Calculated properties

[TASK on r2SCAN+rVV10 geometries] a shorted capacitor of polar (Pca21) HfO2 (001) between W(110) electrodes, 8 cation planes thick, bcc W strained to fit the film, abrupt single-domain model, polarization counted from cubic fluorite, with 1 O removed for each outermost cation at its top interface (remark: not checked against measurements): difference between the polarities in the two interfaces' mean electron barrier (polarized up minus down) = -1.02 eV
[LDA on r2SCAN+rVV10 geometries] polar Pca2_1 Hf0.5Zr0.5O2(001) slab between the Ta faces of two TaN(111) electrodes shorted together, 8 cation planes thick, ordered alloy, rock-salt TaN strained to fit the film, abrupt single-domain model, polarization counted from cubic fluorite, with 1/2 O added and 1/2 H added for each outermost cation at its top interface (remark: not checked against measurements; an electrode reconstructed; a band edge may be pinned at the Fermi level): difference between the polarities in the two interfaces' mean electron barrier (polarized up minus down) = 0.08 eV
[r2SCAN+rVV10] Mo(110)/w-Al0.67Sc0.33N(0001)/Mo(110) capacitor in short circuit, 8 cation planes thick, ordered alloy with zigzag chains of the rarer cation, bcc Mo strained to fit the film, abrupt single-domain model, with Al in place of the metal of the electrode's first plane at its top interface (remark: not checked against measurements; an electrode reconstructed): difference between the polarities in the two interfaces' mean electron barrier (polarized up minus down) = 0.11 eV, energy difference between the polarities (polarized up minus down) = 0.07 J/m², voltage on the top electrode that makes both polarities equally stable (to first order) = -0.03 V
[r2SCAN+rVV10] wurtzite Al0.67Sc0.33N(0001) film sandwiched between Ti-terminated TiN(111) electrodes under short-circuit conditions, 8 cation planes thick, ordered alloy with zigzag chains of the rarer cation, rock-salt TiN strained to fit the film, abrupt single-domain model, with 1 N removed and 1 O added for each outermost cation at its top interface (remark: not checked against measurements; the electrode is strained by up to 5.6%; a band edge is near the Fermi level in r2SCAN+rVV10, so carriers may spill into the film): difference between the polarities in the two interfaces' mean electron barrier (polarized up minus down) = -1.17 eV
[LDA on r2SCAN+rVV10 geometries] short-circuited capacitor of tetragonal P4mm BaTiO3(001) with VN(001) electrodes, 16 cation planes, TiO2-terminated bottom and BaO-terminated top, rock-salt VN electrodes strained to the film, abrupt single-domain model (remark: not checked against measurements; carriers spilled into the film in r2SCAN+rVV10, so barriers and fields reflect a pinned band edge, not the interface): difference between the polarities in the two interfaces' mean electron barrier (polarized up minus down) = 0.14 eV
[PBEsol on r2SCAN+rVV10 geometries] Pca2_1 Hf0.5Zr0.5O2(111) ferroelectric capacitor with Pt(111) electrodes under short-circuit boundary conditions, 6 cation planes thick, ordered alloy, fcc Pt strained to fit the film, abrupt single-domain model, polarization counted from cubic fluorite, with Nb in place of all the outermost cations and 1/2 O added for each outermost cation at its top interface (remark: not checked against measurements; an electrode reconstructed; rough, as the potential in the film isn't linear): difference between the polarities in the two interfaces' mean electron barrier (polarized up minus down) = 0.01 eV
[r2SCAN+rVV10] a shorted capacitor of polar (Pca21) Hf0.5Zr0.5O2 (001) on Ti-ended TiN(111) and under Pd(111), 8 cation planes thick, ordered alloy, rock-salt TiN and fcc Pd strained to fit the film, abrupt single-domain model, polarization counted from cubic fluorite (remark: not checked against measurements; the top electrode is strained by up to 5.4%): difference between the polarities in the two interfaces' mean electron barrier (polarized up minus down) = 1.05 eV, energy difference between the polarities (polarized up minus down) = -2.26 J/m², voltage on the top electrode that makes both polarities equally stable (to first order) = 2.03 V
[RPBE on r2SCAN+rVV10 geometries] a shorted capacitor of wurtzite Al0.67Sc0.33N (0001) between W(110) electrodes, 8 cation planes thick, ordered alloy with zigzag chains of the rarer cation, bcc W strained to fit the film, abrupt single-domain model, with 1/3 N added for each outermost cation at its top interface (remark: not checked against measurements): difference between the polarities in the two interfaces' mean electron barrier (polarized up minus down) = -0.07 eV, energy difference between the polarities (polarized up minus down) = -0.84 J/m²
[TASK on r2SCAN+rVV10 geometries] polar Pca2_1 ZrO2(001) slab between the Ti faces of two TiN(111) electrodes shorted together, 8 cation planes thick, rock-salt TiN strained to fit the film, abrupt single-domain model, polarization counted from cubic fluorite, with 1 O added for each outermost cation at its top interface (remark: not checked against measurements): difference between the polarities in the two interfaces' mean electron barrier (polarized up minus down) = 0.17 eV
[LDA on r2SCAN+rVV10 geometries] a shorted capacitor of polar (Pca21) Hf0.5Zr0.5O2 (001) between Ti-ended TiN(111) electrodes, 8 cation planes thick, ordered alloy, rock-salt TiN strained to fit the film, abrupt single-domain model, polarization counted from cubic fluorite, with Sc in place of all the outermost cations and 1/2 O removed for each outermost cation at its top interface (remark: not checked against measurements; a band edge may be pinned at the Fermi level; electrons in the film probably pin an interface's barrier): difference between the polarities in the two interfaces' mean electron barrier (polarized up minus down) = -0.51 eV
[RPBE on r2SCAN+rVV10 geometries] wurtzite AlN(0001) film sandwiched between Ti-terminated TiN(111) electrodes under short-circuit conditions, 8 cation planes thick, rock-salt TiN strained to fit the film, abrupt single-domain model, with 1/3 N removed for each outermost cation at its top interface (remark: not checked against measurements; sensitive to spin): difference between the polarities in the two interfaces' mean electron barrier (polarized up minus down) = 0.17 eV
[PBEsol on r2SCAN+rVV10 geometries] Pt(111)/w-Al0.67Sc0.33N(0001)/Pt(111) capacitor in short circuit, 8 cation planes thick, ordered alloy with zigzag chains of the rarer cation, fcc Pt strained to fit the film, abrupt single-domain model, with Nb in place of the metal of the electrode's first plane at its top interface (remark: not checked against measurements; an electrode reconstructed): difference between the polarities in the two interfaces' mean electron barrier (polarized up minus down) = 0.17 eV, energy difference between the polarities (polarized up minus down) = 2.62 J/m²
[PBEsol on r2SCAN+rVV10 geometries] a shorted capacitor of polar (Pca21) Hf0.5Zr0.5O2 (001) between Si-ended CoSi2(001) electrodes, 8 cation planes thick, ordered alloy, fluorite-type CoSi2 strained to fit the film, abrupt single-domain model, polarization counted from cubic fluorite, with 1 O added for each outermost cation at its top interface (remark: not checked against measurements; the electrode is strained by up to 5.1%; an electrode reconstructed): difference between the polarities in the two interfaces' mean electron barrier (polarized up minus down) = -0.13 eV, energy difference between the polarities (polarized up minus down) = -0.11 J/m²